According to HSE06 on r2SCAN geometries, an O atom (neighbours Ga at 1.82 Å (which has 3 O), Zn at 1.89 Å (4 O), In at 2.18 Å (6 O); 3.0 Å from the defect) at an O vacancy holding one H (charge 0; as H on metal; the missing O was bonded to 1 In, 1 Ga and 2 Zn; nearest metals Ga at 1.8 Å, Zn at 2.1 Å, In at 2.4 Å, Zn at 2.5 Å and Ga at 3.5 Å) in a-InGaZnO4 (cooling rate 3 K/ps) (remark: not checked against measurements; a learned potential made the glass; it may ionize in a larger cell; this form is never the stable one in HSE06) has a ¹⁷O isotropic hfcc of -44.4 MHz, a smallest-magnitude principal component of the oxygen-17 hyperfine interaction of -32.3 MHz, a ¹⁷O hyperfine tensor eigenvalue of second-largest magnitude of -33.0 MHz and a ¹⁷O hyperfine coupling Azz (largest-magnitude principal value) of -68.0 MHz.